Computed values

BaCo2Sn2 (I4/mmm), on the lattice of BaIr2Sn2 by PBEsol+DMFT -> largest local d moment surviving at long times in the paramagnet 0.509 μB, max. instantaneous d moment 1.512 μB, m*/m_band 1.867
Ba4MgTe5 (No. 166) by mBEEF -> orientationally averaged effective hole mass (harmonic average) 0.667 m_0
PbVO2H (No. 123) by hybrid DFT (HSE06) (remark: not the ground state) -> volume 11.7 Å³/atom
BaCaSn3O8 (Cm) by DFT (r2SCAN) -> mean distance between the barium site and the 6 closest atoms 2.627 angstrom